[MACE-MPA-0 (machine-learned potential)] tetragonal PdCo2FeN in No. 123: average volume per atom = 10.8 A^3/atom
[HSE06] tetragonal Ta3Ti3C4N2 in No. 99: average volume per atom = 10.3 A^3/atom